Simulation summary

compound  case  functional  remark  ¹⁷O quadrupole coupling C_Q (eQV_zz/h) [MHz]
amorphous InGaZnO4  O atom (bonded to 2 In, 1 Ga and 1 Zn at 1.87 to 2.38 Å), defect-free, quenched sample 3  HSE06 on r2SCAN geometries  such values missed their lab check; a learned potential made the glass; the sign means little, as η is near 1  -3.85